DFT results

MoP in P-6m2, no. 187, Rh dissolved, rich limits from the elemental reference phases or the onset of spontaneous vacancy formation, neglecting secondary compound phases; PBEsol on r²SCAN geometries (remark: the same calculation in r2SCAN missed its lab check); activation energy for Mo-vacancy-mediated diffusion at equilibrium under Mo-rich conditions, referenced to the most stable site: 6.14 eV; equilibrium activation energy Q for diffusion via Mo vacancies in the P-rich limit, measured from its lowest-energy site: 4.62 eV